Calculated properties

1. amorphous InGaZnO4 of low density (5.24 g/cm³), O atom (bonded to 1 In and 2 Ga at 1.82 to 2.26 Å), defect-free, quenched sample 6: LAK on r²SCAN geometries (remark: such values missed their lab check; a learned potential made the glass) ¹⁷O quadrupole coupling constant (C_Q) 5.30 MHz